When ordered InSe0.5S0.5 (P-6m2) is calculated with HSE06@PBE, the calculated minimum direct band gap is 1.199 eV.
We ran PBEsol on Mn2Cu2GeSb (Pmm2) (-1% biaxial strain in the (100) plane) and found that its magnetization M is 0.88 Bohr magnetons per atom.
When ordered W0.5Mo0.5SSe (P3m1) (-2% biaxial strain in the (0001) plane) is calculated with r2SCAN+rVV10, the cell volume per atom is 18.7 A^3/atom.
We ran PET-MAD-S 1.6 (machine-learned potential) on Zn2AsBr (P3m1) (-3% biaxial strain in the (11-20) plane) and found that its E_strained − E_unstrained is 8.132 meV per atom and its mean in-plane stress σ∥ (positive = tensile) is -1.736 GPa.